With r2SCAN with half a core hole, we obtain for an O atom (neighbours In at 2.05 Å (which has 5 O), In at 2.09 Å (5 O), In at 2.18 Å (6 O); 2.54 Å from the defect) at an O vacancy (charge 0; the missing O was bonded to 4 In; nearest metals In at 1.9 Å, In at 2.1 Å, In at 2.2 Å, In at 2.4 Å and Zn at 3.5 Å) in amorphous In-Zn oxide (In:Zn = 1:1) (1 eV broadening, energy scale calibrated to ZnO's measured peak) (remark: such values missed their lab check; a learned potential made the glass; it may ionize in a larger cell) an O K-edge onset energy (σ = 0.25 Mb) of 531.09 eV, an absorption-weighted mean photon energy ⟨E⟩ at the O K edge from 528 to 548 eV of 538.16 eV, an O K-edge XAS peak position (1st of 3 peaks) of 532.5 eV, an O K-edge absorption peak energy (2nd of 3 peaks) of 538.3 eV and an energy of the 3rd of 3 peaks in the O K-edge XAS spectrum of 545.4 eV. Calculations on a 180° domain wall of (100) orientation in ZrO$_2$ in its polar orthorhombic Pca2_1 structure (under a biaxial strain of +1% in the two directions perpendicular to the polar axis, with the tetragonal pattern kept and the polar layers in register) with DFT-PBEsol (remark: not checked against measurements) yield a domain-wall energy of 170.7 mJ/m², an areal energy barrier for the whole domain wall to move by one step, oxygen not leaving its cation tetrahedron of 84.0 mJ/m² and a polarization change across the domain wall, O staying in its cation tetrahedron of 101.5 μC cm⁻². Calculations on the gas-phase dissociative electron attachment e⁻ + SiCl(NCO) → Si(NCO) + Cl⁻ with ωB97M-V//ωB97X-D3(BJ) (remark: not checked against measurements) yield a thermodynamic energy threshold E$_{thr}$ at 0 K of 0.94 eV. With r2SCAN-D4//ωB97X-D3(BJ), we obtain for the gas-phase formation of MoO(SiH$_3$)Cl$_3$ and SiH$_3$Cl from MoOCl$_4$ and Si$_2$H$_6$ by silylation (remark: not checked against measurements) an enthalpy change of the reaction at 298 K of -34.5 kJ/mol. Calculations on an ordered monolayer of the alkyne C14H26 (R-C≡CH → RCC* + ½ H2, R = dodecyl) on bare Mo(110) (4.77 molecules per nm², 1 per cell) with optB88-vdW on rev-vdW-DF2 geometries (remark: not checked against measurements; noisy by about 0.05 eV) yield a work function of the surface without the monolayer of 4.85 eV. With DFT-PBEsol, we obtain for the Σ73 (661)[1-10] symmetric tilt grain boundary in fcc Cu (remark: not checked against measurements) a W$_{sep}$ (work of separation) of 3.18 J m-2. Calculations on tetragonal Zr$_2$Au (I4/mmm, #139) (DFT-r2SCAN optimised crystal structure) with r2SCAN + spin-orbit coupling + Boltzmann transport with a constant mean free path (remark: the same calculation in r2SCAN missed its lab check; the lattice has imaginary phonons at 295 K in one or more functionals) yield a low-field Hall coefficient R$_0$ for H ∥ a at T = 295 K of 5.20 ×10⁻¹⁰ m³/C, a low-field ordinary Hall coeff. (295 K, B ∥ c, n-type negative) of 1.42 ×10⁻¹⁰ m³/C and a directional mean of the ordinary Hall coefficient for ω$_{cτ}$ ≪ 1 at 295 K (R$_H$ < 0 for electrons) of 3.94 ×10⁻¹⁰ m³/C. Calculations on an O atom (bonded to 1 In, 2 Ga and 1 Zn; 3.80 Å from the defect) at an O vacancy holding one H (charge +1; as H on metal; the missing O was bonded to 1 In, 1 Ga and 1 Zn; nearest metals In at 1.9 Å, Ga at 2.3 Å, Zn at 2.4 Å, In at 2.8 Å and In at 3.4 Å) in InGaZnO$_4$ with an amorphous structure with DFT-r2SCAN (remark: such values missed their lab check; a learned potential made the glass) yield a ¹⁷O quadrupolar coupling constant C_Q of -2.36 MHz and a quadrupolar asymmetry of 0.59. Calculations on the reaction HfI3* + F* → Hf vacancy + HfFI3(g) at a top Hf atom (originally bonded to 5 F and 1 O) on a-HfO$_2$ with an areal fluorine density of 6.7×10¹⁴ cm⁻² (A = 1.19 nm² per surface cell) with ωB97M-V//r2SCAN+rVV10 (remark: not checked against measurements; a state may be metastable; one patch of a glass that a learned potential made; the surface is metastable, as it has a lower form) yield an etch product desorption energy of 4.38 eV. Calculations on a C atom (bonded to 4 Si at 1.85 to 2.12 Å; 3.0 Å from the defect's centre; 5.2 Å into the 4H-SiC from the interface) at a C vacancy (charge -2; 3.8 Å into the 4H-SiC from the interface) in a stack of SiO$_2$/4H-SiC(11-20) stack with DFT-HSE06 (remark: one small model of the interface) yield a ground-state IAO charge of C of -1.07 e. Calculations on t-phase HfO$_2$ (P42/nmc) doped with 6.25% La (cation-site basis) and 3.12% F (anion-site basis) (unstressed, disorder represented by a single Hf$_{30}$La$_2$O$_{62}$F$_2$ quasirandom cell) with HSE06 on r2SCAN+rVV10 geometries (remark: not checked against measurements) yield a HOMO energy relative to the polar Pca2_1 phase, anion-aligned of -0.16 eV and a lowest unoccupied level relative to that of the polar Pca21 phase, aligned at the anions of 0.07 eV. With DFT-r2SCAN, we obtain for an O atom (bonded to 1 In and 3 Zn at 1.94 to 2.14 Å) (the lower in coupling of 2 such) in a-In-Zn-O (cation ratio In:Zn = 1:2) (sample 2, generated by quenching, no defect introduced) (remark: such values missed their lab check; a learned potential made the glass) a ¹⁷O quadrupolar coupling constant C_Q of 2.89 MHz and a quadrupolar asymmetry of 0.17. Calculations on a complex of a fluorine atom occupying an oxygen lattice site and a germanium-site vacancy in tetragonal germanium oxide (charge -2, spin 1/2, about Cs symmetry, nucleus: Ge with 6 O at 1.74 to 1.97 Å, 1.91 Å from the atom with the most spin) with DD-PBE0 on HSE06 geometries (remark: the isotropic part lacks core polarization) yield an isotropic ⁷³Ge hyperfine constant of 10.2 MHz and a b(⁷³Ge) (hyperfine tensor with A∥ = a + 2b) of 0.34 MHz. With harmonic transition-state theory on rev-vdW-DF2, we obtain for SiClCH3(ads) → CH3(ads) + SiCl(ads) on TiSi(210) (Si termination, cell axes b < c < a) (remark: this method missed its lab check on barriers) a log10 k$_{fwd}$ (s⁻¹) at 200 °C of 0.5, a log10 k$_{fwd}$ (s⁻¹) at 300 °C of 2.7, a log10 k$_{fwd}$ (s⁻¹) at 400 °C of 4.2 and a log10(k$_{rev}$/s⁻¹) at 300 °C, per site at unit coverages of 8.9. With optB88-vdW//r2SCAN+rVV10, we obtain for H2O adsorbed on a full inhibitor layer of hexafluoroacetylacetone (enol) (bound by Hhfac + NH2* → C5HO2F6* + NH3; 1.7 per nm²) on a-Si$_3$N$_4$ with an areal density of 4.3 per nm² for NH$_2$ and 4.3 per nm² for NH (slab cell with a surface area of 1.16 nm²) (remark: r2SCAN+rVV10 missed its lab check on layers' densities and losses; one patch of a glass that a learned potential made; the slab has a lower form) an energy change on adsorption of the intact molecule (negative if bound) of -0.34 eV. Calculations on the reaction Ga-O-H* + HfCl4 → Ga-O-HfCl3* + HCl (next cycle's ligand exchange; following O-H* + GaMe3 → O-GaMe2* + CH4 and then O-GaMe2* + H2O → O-GaMe(OH)* + CH4 and then O-GaMe(OH)* + H2O → O-Ga(OH)2* + CH4; the grafted Ga is bonded to one O and one OH of the surface) on OH-terminated α-cristobalite SiO$_2$(101), 4.9 single SiOH/nm² (lateral cell area of 1.63 nm²) with HSE06-D3(BJ)//r2SCAN+rVV10 (remark: r2SCAN+rVV10 missed its lab check on barriers) yield a barrier height referenced to the adsorbed state of 1.08 eV, a relative energy of the transition state (zero = separated reactants) of -0.74 eV, a reverse barrier from the adsorbed products of 0.02 eV and a maximum uphill energy along the full pathway through desorption, from any state to any later one of 1.36 eV. Calculations on SiI3OH adsorbed on Mo/Si-terminated tetragonal MoSi2(110) with r2SCAN+rVV10//rev-vdW-DF2 (remark: the same calculation in rev-vdW-DF2 missed its lab check on binding energies) yield a G$_{ads}$ (harmonic), 10 Pa, 200 °C of -1.47 eV, a G$_{ads}$ (harmonic), 10 Pa, 300 °C of -1.19 eV and a G$_{ads}$ (harmonic), 10 Pa, 400 °C of -0.91 eV. Calculations on the Al–Co pair (neutral atoms, isolated) (lowest-lying state found, rV(r)/(Z_1Z_2) in atomic units) with scalar-relativistic r2SCAN (remark: not checked against measurements; r2SCAN's free Co atom has a configuration that isn't the lowest in CCSD(T)) yield a screening function Φ(R = 0.8 Å) of 0.0234, a screening function Φ(R = 0.9 Å) of 0.0156, a screening function Φ(R = 1 Å) of 0.0104, a screening function Φ(R = 1.1 Å) of 0.00696, a screening function Φ(R = 1.2 Å) of 0.00471 and a screening function Φ(R = 1.3 Å) of 0.00321. Calculations on an O atom (bonded to 2 In and 2 Zn; 1.81 Å from the defect) at interstitial H (charge +1; as a hydroxyl; nearest metals Zn at 2.3 Å, In at 2.3 Å, Zn at 2.4 Å, Ga at 2.7 Å and Zn at 3.0 Å) in amorphous In-Ga-Zn oxide (In:Ga:Zn = 2:1:3) with DFT-r2SCAN (remark: not checked against measurements; a learned potential made the glass; without the cell's charged background, about 0.2 eV higher per unit of positive charge; with the core hole its sign may differ) yield an O 1s binding energy shift in the initial-state approximation, relative to the O mean in the pristine film of 0.01 eV and an O 1s binding energy shift without final-state effects, relative to the same atom in the absence of the defect of 0.30 eV. Calculations on an O atom (bonded to 2 Ga and 1 Zn at 1.80 to 1.99 Å) in amorphous In-Ga-Zn oxide (In:Ga:Zn = 1:4:1) (defect-free, quenched sample 1) with HSE06 on r2SCAN geometries (remark: such values missed their lab check; a learned potential made the glass) yield a ¹⁷O quadrupolar coupling constant C_Q of 4.93 MHz. With DFT-PBEsol, we obtain for (Sc, Nb) co-doped SrTiO$_3$ perovskite (1 Sc and 1 Nb on Ti sites per 8 f.u.) (lowest-energy configuration found, zero stress, space group P1) (remark: not checked against measurements; functionals give different space groups) a theoretical E$_g$ of 1.9 eV. Calculations on the aqueous-phase hydrolysis of the Hf-O linkage by H$_3$O⁺ in the Hf(OH)$_3$-OHf(OH)$_3$ cluster representing HfO$_2$ (1 further explicit water, etchant at 1 mol/L, hydrolysis) with ωB97M-V/SMD//B3LYP-D4 (remark: this method missed its lab check; includes the metal's uptake of water; the metal may hold too few waters; with so few waters the separated reactants lie too high, so the etchant seems too reactive; forms with a further bridge, which can be much lower, were left out) yield a ΔG(separated reactants → reactant complex) at 25 °C of -88.2 kJ/mol, a relative Gibbs free energy of the Hf–O cleavage TS at 25 °C (separated reactants = 0) of -27.4 kJ/mol and a ΔG$_{PC}$ relative to isolated reactants (T = 25 °C) of -29.8 kJ/mol. With DFT-HSE06, we obtain for the Σ13 (320)[001] symmetric tilt grain boundary in rock-salt MgO (remark: from thin grains and few k-points, so it can be tenths of an eV off) a theoretical bandgap of 5.28 eV, a highest occupied eigenvalue relative to the bulk VBM of 0.26 eV and a lowest unoccupied level relative to the bulk conduction band minimum of -1.01 eV. With ωB97M-V//ωB97X-D3(BJ), we obtain for gaseous Ir(OMe)2 (name: dimethoxoiridium) (remark: a ground state's spin is unsure) a cation energy change on optimisation from the neutral molecule's geometry of -0.75 eV and a ΔE for anion relaxation from the neutral equilibrium structure of -0.51 eV. Calculations on AlMeCl2 adsorbed on bare W(110) (intact molecule, surface coverage 0.88 nm^-2) with r2SCAN+rVV10 (remark: at best metastable, as a reacted form is lower in r2SCAN+rVV10) yield a slab deformation energy of 0.17 eV, a distortion energy of the adsorbate, E$_{dist}$,ads of 1.53 eV, an interaction energy between the deformed adsorbate and the deformed surface of -4.35 eV and a nonlocal correlation contribution to the adsorption energy (dispersion) of -0.51 eV. With scalar-relativistic LDA, we obtain for the Ge–Ru pair (neutral atoms, isolated) (lowest electronic state found, head-on collision, vs. center-of-mass energy) (remark: not checked against measurements) a closest-approach distance at 1 eV of 1.658 angstrom, a closest-approach distance at 3 eV of 1.610 angstrom, a closest-approach distance at 10 eV of 1.491 angstrom, a closest-approach distance at 30 eV of 1.319 angstrom, a closest-approach distance at 100 eV of 1.083 angstrom and a closest-approach distance at 300 eV of 0.850 angstrom. Calculations on Ge–Ge bond scission in Ge(GeH$_3$)(SiH$_3$)(OH)-GeH$_3$ (SiGe cluster model) by aqueous F⁻ (extra explicit H2O: 3, etchant: 1 mol/L, pathway: direct, no adduct) with ωB97M-V/SMD//B3LYP-D4 (remark: this method missed its lab check) yield a ΔG(separated reactants → reactant complex) at 25 °C of 27.2 kJ/mol, a Gibbs free energy of the intermediate (bond cleaved, new group on the central atom) relative to the separated reactants at 25 °C of 111.2 kJ/mol, a Gibbs free energy of the second transition state (H transfer) relative to the separated reactants at 25 °C of 132.2 kJ/mol and a ΔG$_{PC}$ relative to isolated reactants (T = 25 °C) of 46.5 kJ/mol. Calculations on Zr solute atom at an Al lattice site near the I2 SF on (0001) of hexagonal AlN (aluminum nitride) (P6$_3$mc, #186) (in the q = +1 charge state) with PBEsol on r2SCAN geometries (remark: not checked against measurements) yield a dopant segregation energy at the site closest to the fault plane, taken from the side of the polar fault with the lower dopant energy, negative values meaning segregation is favored of 0.369 eV and a dopant segregation energy at the most favorable site near the fault, taken from the side of the polar fault with the lower dopant energy, negative values meaning segregation is favored of 0.021 eV. With PBEsol ΔSCF on r2SCAN+rVV10 geometries, we obtain for a Ru atom (in C8H10O2Ru; bonded to 6 C, and to 2 Ru of the surface) of the adsorbed product of the step Ru(dmbd)(CO)3 → Ru(dmbd)(CO)2* + CO* (dmbd = 2,3-dimethylbutadiene) on bare Ru(0001) (coverage 0.99 per nm²) (remark: not checked against measurements; the product may have lower forms; less sure for a transition metal in a compound) a core-level Ru 3d5/2 binding-energy shift (relative to Ru bonded to 7 C in gaseous Ru(dmbd)(CO)3, after adding the adsorbate-free surface's work function) of -2.01 eV. Calculations on the reaction Al* + 3 F* + 2 HCOOH(g) → AlF(HCOO)2(g) + 2 HF(g) at the added Al atom (originally bonded to 5 F) on (01-12) face of α-AlF$_3$ after addition of one AlF$_3$ formula unit (A = 1.92 nm² per surface cell) with r2SCAN+rVV10 (remark: this method missed its lab check on which materials etch) yield a net reaction energy per atom removed of 3.28 eV. With ωB97M(2)//PBE0-D3(BJ), we obtain for the gas-phase reaction ZnMe(OiPr) → ZnMe + OiPr (remark: not checked against measurements) a bond dissociation enthalpy (BDE) at 298 K of 381.3 kJ/mol. With harmonic transition-state theory on r2SCAN+rVV10//rev-vdW-DF2, we obtain for cleavage of CHCHCHCHC* into CHCHCH* and CHC* on PtSi(011) terminated by Si (axis convention b < a < c) (remark: the same calculation in rev-vdW-DF2 missed its lab check on barriers; the surface itself rearranges) a log10 k$_{fwd}$ (s⁻¹) at 200 °C of -3.3, a log10 k$_{fwd}$ (s⁻¹) at 300 °C of -0.3 and a log10 k$_{fwd}$ (s⁻¹) at 400 °C of 1.8.